r2SCAN+rVV10 predicts that a surface Zn atom (bonded to 3 O, and to F of the adsorbate; 1.8 Å below the adsorbate-free surface's top heavy atom) beside intact adsorbed ClF3 on bare amorphous InGaZnO4 (coverage 0.86 per nm²) (remark: one small patch, and a learned potential made the glass; partly dissociated, with a bond stretched by over 18%; at best metastable, as a reacted form is lower) has a shortest bond length Zn-O of 1.91 Å, a longest bond length Zn-O of 2.03 Å and a bond length Zn-F (to the adsorbate) of 1.97 Å.